HSE06 on r2SCAN geometries run on amorphous Ga-Zn-O with Ga:Zn = 1:1, Ga atom (bonded to 4 O; 3.77 Å from the defect) at an O vacancy holding one H (charge -1; as H on metal; the missing O was bonded to 2 Ga and 1 Zn; nearest metals Ga at 1.2 Å, Ga at 1.7 Å, Zn at 2.7 Å, Ga at 3.5 Å and Zn at 3.6 Å) (remark: such values missed their lab check; a learned potential made the glass; metals trap two of the electrons) finished: ⁷¹Ga C_Q = 12.7 MHz
HSE06 on r2SCAN geometries run on amorphous In-Ga-O with In:Ga = 1:2, Ga atom (bonded to 5 O at 1.87 to 2.12 Å) (the higher in coupling of 2 such), pristine, quenched model 3 (remark: such values missed their lab check; a learned potential made the glass) finished: ⁷¹Ga C_Q = -13.0 MHz
r2SCAN run on amorphous In-Ga-O with In:Ga = 1:5, Ga atom (neighbours O at 1.86, 1.86 and 1.87 Å; H at 1.53 Å; nearest metal Ga at 2.94 Å; 1.53 Å from the defect) at an O vacancy holding one H (charge -1; as H on metal; the missing O was bonded to 3 Ga; nearest metals Ga at 1.8 Å, Ga at 1.8 Å, Ga at 2.0 Å, Ga at 3.3 Å and Ga at 3.6 Å) (remark: such values missed their lab check; a learned potential made the glass; metals trap two of the electrons, and in HSE06 such forms are almost never as stable as charge +1; the sign means little, as η is near 1) finished: ⁷¹Ga C_Q = 30.9 MHz, EFG asymmetry parameter η = 0.99
HSE06 on r2SCAN geometries run on amorphous Ga-Zn-O with Ga:Zn = 2:1, Ga atom (bonded to 4 O at 1.82 to 1.88 Å) (the lower in coupling of 2 such), pristine, quenched model 8 (remark: such values missed their lab check; a learned potential made the glass) finished: ⁷¹Ga C_Q = -19.8 MHz